Computed values

r2SCAN+rVV10 predicts that an O atom (bonded to H and C, and to 2 Ta of the surface) of intact adsorbed HCOOH on clean Ta(110) surface (adsorbed at an areal density of 0.81/nm²) has a bond distance R(O–H) of 0.97 Å, a bond distance R(O–C) of 1.48 Å, a smallest r(O–Ta) to a substrate atom of 2.23 Å, a max. O-Ta bond length (adsorbate-substrate) of 2.45 Å and a height h above the top non-H atom of the adsorbate-free slab of 1.9 Å.

r2SCAN+rVV10 gives a surface O atom (bonded to H and Si, and to Zr of the adsorbate; donating an H bond to O; 0.1 Å above the adsorbate-free surface's top heavy atom) beside intact adsorbed Zr(NMe2)4 on 4H-SiC(0001) surface whose top silicon atoms each carry one chemisorbed OH (adsorbed at an areal density of 1.02/nm²) (remark: an idealized termination; at best metastable, as a reacted form is lower) a bond distance R(O–H) of 0.99 Å, a bond distance R(O–Si) of 1.69 Å, an oxygen–zirconium bond distance to the adsorbate of 2.57 Å and a H···O hydrogen-bond length (as donor) of 1.84 Å.

r2SCAN+rVV10 gives a surface O atom (bonded to H and 2 La; donating an H bond to S; 0.1 Å below the adsorbate-free surface's top heavy atom; one of 2 alike) beside reacted H2S (split into SH (on La) and H (on O)) on hydroxyl-covered hexagonal La2O3(0001) bearing 10.0 OH groups per square nanometer (adsorbed at an areal density of 0.83/nm²) (remark: one of several forms of this termination; the surface is metastable, as it has a lower form; other products may be lower) a bond distance R(O–H) of 0.97 Å, a smallest bond length d(O–La) of 2.39 Å, a largest bond length d(O–La) of 2.43 Å and a H···S hydrogen-bond length (as donor) of 2.41 Å.

r2SCAN+rVV10 gives an O atom (bonded to H and O; accepting an H bond from N, donating an H bond to O) of intact adsorbed H2O2 on aminated (001)-oriented monoclinic HfO2 with surface densities of 3.8 nm⁻² for bridging NH2 and 3.8 nm⁻² for bridging OH (adsorbed at an areal density of 0.95/nm²) (remark: the surface is metastable, as it has a lower form) a bond distance R(O–H) of 1.00 Å, an internuclear distance of the oxygen-oxygen bond of 1.47 Å, a hydrogen-bond distance to the H of the donor N–H group of 2.27 Å, a H···O hydrogen-bond length (as donor) of 1.67 Å and a height h above the top non-H atom of the adsorbate-free slab of 1.2 Å.

r2SCAN+rVV10 predicts that a surface O atom (bonded to H and Ga, and to Mg of the adsorbate; 0.2 Å below the adsorbate-free surface's top heavy atom; one of 2 alike) beside the adsorbed product of the step O-H* + MgCp2 → O-Mg(C5H5)* + CpH on OH-covered β-Ga2O3(010) (terminal hydroxyl density 5.8 nm⁻², bridging hydroxyl density 5.8 nm⁻²) (adsorbed at an areal density of 0.73/nm²) (remark: the product may have lower forms) has a bond distance R(O–H) of 0.96 Å, a bond distance R(O–Ga) of 1.87 Å and an oxygen–magnesium bond distance to the adsorbate of 2.02 Å.

r2SCAN+rVV10 gives an O atom (bonded to H and C, and to Zr of the surface; donating an H bond to O) of intact adsorbed CF3COOH on OH-terminated m-ZrO2(-111) (4.5 bridging OH nm⁻²) (adsorbed at an areal density of 0.75/nm²) (remark: at best metastable, as a reacted form is lower; a bond of the surface opens) a bond distance R(O–H) of 0.99 Å, a bond distance R(O–C) of 1.43 Å, an adsorbate–substrate bond distance d(O–Zr) of 2.66 Å, a H···O hydrogen-bond length (as donor) of 1.67 Å and a height h above the top non-H atom of the adsorbate-free slab of 0.7 Å.

r2SCAN+rVV10 predicts that a surface O atom (bonded to H and Zn; accepting an H bond from O; 0.7 Å above the adsorbate-free surface's top heavy atom) beside intact adsorbed H2S on hydroxyl-covered wurtzite-type ZnO(0001) bearing 5.6 bridge-bonded OH groups per square nanometer (adsorbed at an areal density of 0.92/nm²) (remark: the slab has an unscreened polarization field; at best metastable, as a reacted form is lower; a bond of the surface opens) has a bond distance R(O–H) of 0.96 Å, a bond distance R(O–Zn) of 1.92 Å and a hydrogen-bond distance to the H of the donor O–H group of 1.84 Å.

r2SCAN+rVV10 gives an O atom (in HO4Ru; bonded to H and Ru; accepting an H bond from O) of reacted RuO4 (turned into HO4Ru (with H from the slab, on Ge)) on dimerized Ge(100) (2×1) fully covered by OH/H pairs, one per dimer, with the OH groups in line along one side of the row (adsorbed at an areal density of 0.78/nm²) (remark: other products may be lower) a bond distance R(O–H) of 0.97 Å, a bond distance R(O–Ru) of 1.92 Å, a hydrogen-bond distance to the H of the donor O–H group of 1.94 Å and a height h above the top non-H atom of the adsorbate-free slab of 0.8 Å.

r2SCAN+rVV10 gives an O atom (bonded to H and C, and to Cu of the surface; donating an H bond to O) of intact adsorbed EtOH on bare (111) face of Cu2O (adsorbed at an areal density of 0.81/nm²) (remark: another termination may be more stable; the surface is metastable, as it has a lower form; includes a rearrangement of the slab) a bond distance R(O–H) of 0.99 Å, a bond distance R(O–C) of 1.45 Å, an adsorbate–substrate bond distance d(O–Cu) of 1.92 Å, a H···O hydrogen-bond length (as donor) of 1.87 Å and a height h above the top non-H atom of the adsorbate-free slab of 1.2 Å.

r2SCAN+rVV10 gives a surface O atom (bonded to H and Si, and to Ga of the adsorbate; donating an H bond to O; 0.1 Å below the adsorbate-free surface's top heavy atom) beside intact adsorbed GaBr3 on α-cristobalite SiO2(101) with 4.9 single silanols per nm² (coverage 0.61 per nm²) a bond distance R(O–H) of 0.98 Å, a bond distance R(O–Si) of 1.68 Å, an oxygen–gallium bond distance to the adsorbate of 2.01 Å and a H···O hydrogen-bond length (as donor) of 2.04 Å.

r2SCAN+rVV10 predicts that a surface O atom (bonded to H and Si, and to Al of the adsorbate; level with the adsorbate-free surface's top heavy atom) beside intact adsorbed AlCl3 on Si0.5Ge0.5(100) slab with one Si-bound OH and one Ge-bound H per dimer, alternating between the two sides of the row (adsorbed at an areal density of 0.82/nm²) (remark: one random arrangement of the alloy) has a bond distance R(O–H) of 0.97 Å, a bond distance R(O–Si) of 1.77 Å and an oxygen–aluminum bond distance to the adsorbate of 1.85 Å.

r2SCAN+rVV10 predicts that a surface O atom (bonded to H and 2 Ti; 1.3 Å below the adsorbate-free surface's top heavy atom) beside intact adsorbed Si(nPr)(OMe)3 on surface-hydroxylated anatase TiO2(001) (4.7 OH_t/nm²) (adsorbed at an areal density of 0.78/nm²) (remark: the real surface's full reconstruction is left out) has a bond distance R(O–H) of 0.97 Å, a smallest bond length d(O–Ti) of 1.92 Å and a largest bond length d(O–Ti) of 2.17 Å.